ε-Au3In, relaxed using the r2SCAN functional, a the shortest axis and b the longest
functional: LAK + Boltzmann transport with a constant relaxation time
remark: the same calculation in r2SCAN missed its lab check on Hall coefficients for a constant mean free path; the mean Hall coefficient's sign depends on the scattering that is assumed
ordinary Hall effect (OHE) coefficient in a weak a-axis magnetic field at 295 K (negative for electrons): -0.715 ×10⁻¹⁰ m³/C
weak-field ordinary Hall coefficient at 295 K with the magnetic field along the b axis: -0.142 ×10⁻¹⁰ m³/C
295 K low-field ordinary Hall coefficient (B along c, electrons negative, holes positive): -0.011 ×10⁻¹⁰ m³/C
directional mean of the ordinary Hall coefficient for ω_cτ ≪ 1 at 295 K (R_H < 0 for electrons): -0.289 ×10⁻¹⁰ m³/C